[HSE06] CuCdHgAlS4 (I-4): theoretical band gap = 1.80 eV
[sX-LDA] AuCa₂Mg (110) surface (P4/mmm, tetragonal), 10.2 Å thick layer: theoretical band gap = 0.00 eV
[GGA-PBEsol] Cd₃Hg₉Mg₃P₂Te₁₃ (Cm, monoclinic), dopants on nearby sites (remark: doubtful): E_int of the pair (< 0 for attraction) = -0.167 eV
[PBE0] Cl₂LiO₄Sb₃ (Amm2, orthorhombic), Bi_Sb center (site 1 of 3), 1 in every 9 substituted: theoretical largest energy gap near the Fermi level = 3.627 eV, theoretical E_gap (HOMO-LUMO) = 3.627 eV